Calculated properties

[r2SCAN+rVV10] α-cristobalite SiO2(101) with 4.9 single Si-OH groups per nm², reaction O-H* + CrO2Cl2 → O-CrO2Cl* + HCl (first ligand exchange), 1.63 nm² cell: d(H–Cl) at the TS (bond formed) = 1.80 Å, d(Cr–O) at the TS (bond formed) = 1.90 Å, transition-state interatomic distance of the O–H bond broken in the reaction = 1.05 Å, transition-state interatomic distance of the Cr–Cl bond broken in the reaction = 2.86 Å, lower bound on ν_imag at the transition state = 75 1/cm